Simulation summary

1. Hf3RuZn2 (P4/mmm), (110) surface, 6.9 Å film: DFT-HSE06 work function 4.4 eV
2. Ta₈Ag (No. 139), (100) slab, 9.6 Å slab: DFT-r2SCAN mean distance to the nearest neighbour 2.764 Å, distance between the film's outermost nuclei 8.008 Å, shortest distance between two atoms 2.661 Å
3. BaBi₄O₆Cl₂ (No. 139), S-for-Cl substitution, 1 of 4 replaced: PET-OMAD-S (machine-learned potential) (remark: doubtful: it includes the strain energy of another functional's geometry) substitution energy 1.5 eV
4. AgZn4 (C2/m), (001) surface, 5.5 Å film: HSE12s (remark: doubtful: it includes the strain energy of another functional's geometry) surface energy 1.0 J/m²
5. CoCrAs₂ (No. 31): MACE-MPA-0 (machine-learned potential) energy of formation -0.2 eV per atom
6. WTi₈CrC₁₀ (No. 12), neutral antisite W on the Ti sublattice (site 2 of 4), 40-atom host supercell: DFT-HSE06 density of states within about 0.4 eV of the Fermi level 0.165 states/eV per atom, spin polarisation near the Fermi level -11.18 %, net spin moment of the cell 5.119 μB, largest spin moment on one atom 2.444 μB
7. ordered In₂Si₀.₅Ge₀.₅S₅ (No. 1): DFT-HSE06 energy of formation -0.5 eV per atom
8. InSbSe (Pm), sheet, 4 layers: HSE06+D3 computed band gap 0.6 eV
9. CrHg₅O₆ (No. 15), Ag-for-Hg substitution (site 1 of 3), 1 of 10 replaced: DFT-r2SCAN substitution energy 0.6 eV
10. MgSn₄Se₅ (No. 12), Ge-for-Sn substitution (site 2 of 2), 1 of 12 replaced: DFT-r2SCAN (remark: doubtful: a reported test of magnetic order or of stability may not show what is said of it) substitution energy 0.6 eV
11. ordered Ag₃PTe₃.₅S₀.₅ (No. 6): DFT-r2SCAN energy of formation 0.0 eV per atom
12. K₂PdSe₂ (No. 71), neutral Se vacancy defect, pure-element reservoirs, 35-atom supercell: r²SCAN+rVV10 defect formation energy 2.8 eV
13. NbMoNi₂Al₄ (No. 115), neutral antisite Mo on the Al sublattice (next to 4 Al, 2 Mo, 2 Nb and 4 Ni), pure-element reservoirs, 32-atom supercell: DFT-r2SCAN defect formation energy 0.8 eV
14. SrLaCuTe₃ (No. 2), neutral antisite La on the Sr sublattice, pure-element reservoirs, 36-atom supercell: DFT-HSE06 (remark: doubtful: it includes the strain energy of another functional's geometry) defect formation energy 0.2 eV
15. GdPtSi (I41md), (110) surface, 4.3 Å film: HISS density of states within about 0.2 eV of the Fermi level 0.484 states/eV per atom, spin polarisation near the Fermi level 56.97 %, largest spin moment on one atom 7.194 μB
16. Ta4CoRu7Al4 (P-43m): PET-OMat-S (machine-learned potential) shear modulus (Hill average) 115.5 GPa, Young's modulus (Hill average) 296.1 GPa, highest zone-centre vibration of the computed cell 351.7 cm⁻¹, energy of mixing from TaCo2Al and TaRu2Al in the Fm-3m structure 13.82 meV/atom, Poisson's ratio (Hill average) 0.281, longitudinal speed of sound in a polycrystal 5.784 km/s